* Ta2Sn2Se7S, nanosheet: PET-MAD-S 1.6 (machine-learned potential) alloy formation energy referenced to the corresponding TaSnS4 and TaSnSe4 sheets -2.024 meV/atom